Calculated properties

Within r2SCAN+rVV10, cubic ZnS(110) on top of cubic RbH(100), lattice match 3 is found to have a work of interfacial separation of 0.502 J/m², a minimum interfacial distance of 1.58 angstrom and an interface dipole of 1.81 eV.
Within r2SCAN+rVV10, fcc Au(111) on top of tetragonal Zr3GeO8(101) (remark: this method failed a lab check: work of separation) is found to have a work of interfacial separation of 0.923 J/m².
Within r2SCAN+rVV10, tetragonal La2Pd2O5(100) on top of hexagonal WSe2(0001) is found to have a work of interfacial separation of 0.405 J/m², a minimum interfacial distance of 2.98 angstrom and an interface dipole of -0.125 eV.
rock-salt PaAs(100) on top of tetragonal Ti5Si4(001) was studied in r2SCAN+rVV10, where its work of interfacial separation equals 2.25 J/m², its minimum interfacial distance equals 2.41 angstrom and its contact potential difference Φ(film) − Φ(substrate) equals -0.303 eV.
fcc Co(111) on top of hexagonal Nb2GaC(0001) was studied in r2SCAN+rVV10, where its work of interfacial separation equals 5.13 J/m², its minimum interfacial distance equals 2.51 angstrom and its contact potential difference Φ(film) − Φ(substrate) equals 0.584 eV.
cubic RbCl(110) on top of tetragonal AgInS2(110) was studied in r2SCAN+rVV10, where its work of interfacial separation equals 0.410 J/m², its minimum interfacial distance equals 2.53 angstrom and its interface dipole equals -1.98 eV.
Within r2SCAN+rVV10, monoclinic Pd7Se2(100) on top of rhombohedral Ti5Al2C3(0001) is found to have a work of interfacial separation of 4.46 J/m², a minimum interfacial distance of 2.43 angstrom and a contact potential difference Φ(film) − Φ(substrate) of 0.212 eV.
Within r2SCAN+rVV10, Pm-3m TiTc(111) on P-3m1 TiS2(0001), fit 2 (remark: this method failed a lab check: work of separation) is found to have a work of interfacial separation of 2.76 J/m².
Within r2SCAN+rVV10, Fd-3m YIr2(110) on Pm-3m TbHg(110), fit 2 is found to have a work of interfacial separation of 3.57 J/m², a minimum interfacial distance of 2.69 angstrom and a contact potential difference Φ(film) − Φ(substrate) of 0.841 eV.
Within r2SCAN+rVV10, Pm-3m ScAl3(110) on F-43m AlAs(110) (remark: this method failed a lab check: work of separation) is found to have a work of interfacial separation of 1.78 J/m².
Within r2SCAN+rVV10, TiN(001) on Al-ended Nb2AlC(0001) (211 MAX structure) is found to have a work of separation (WoS) of 1.81 J/m², a work of adhesion W_ad (at most 2γ_metal) of 1.81 J/m², a contact angle θ of 89.2 degrees and an interface spacing of 2.11 angstrom.
Within r2SCAN+rVV10, tetragonal TeO2(100) on top of hexagonal MgTe(11-20), lattice match 3 is found to have a work of interfacial separation of 0.759 J/m², a minimum interfacial distance of 1.92 angstrom and an interface dipole of -1.50 eV.
Within r2SCAN+rVV10, P42/mnm MgF2(100) on P4/nmm LaSF(001), fit 2 is found to have a work of interfacial separation of 0.607 J/m², a minimum interfacial distance of 2.26 angstrom and an interface dipole of 0.216 eV.
Im-3m Ta(110) on P21/c PrCuS2(001) was studied in r2SCAN+rVV10 (remark: this method failed a lab check: work of separation), where its work of interfacial separation equals 2.42 J/m².
Within r2SCAN+rVV10, hexagonal BaNiO3(10-10) on top of monoclinic Ga2O3(100) is found to have a work of interfacial separation of 0.859 J/m², a minimum interfacial distance of 2.17 angstrom and an interface dipole of -2.18 eV.
cubic NaCl(100) on top of stannite Ag2ZnSnS4(110), lattice match 2 was studied in r2SCAN+rVV10, where its work of interfacial separation equals 0.212 J/m², its minimum interfacial distance equals 2.62 angstrom and its interface dipole equals -1.00 eV.